Crystal  Theory  Remark  Dissociation energy at 0 K [eV]
gas-phase dissociation B(AsH3)⁻ (in loosely held pieces) → B⁻ + AsH3  ωB97M-V//ωB97X-D3(BJ)  not checked against measurements  0.71
the gas-phase dissociation GeH3(NH2)⁺ → GeH2(NH2) + H⁺  ωB97M-V//ωB97X-D3(BJ)  not checked against measurements  7.80